| Crystal | Case | Functional | Minimum Hirshfeld spin population on a single CO ligand | max. Hirshfeld spin population per carbonyl ligand |
|---|---|---|---|---|
| gaseous RuI2(CO)3⁻ | doublet, anion of: tricarbonyldiiodoruthenium | ωB97X-D3(BJ) | 0.08 | 0.10 |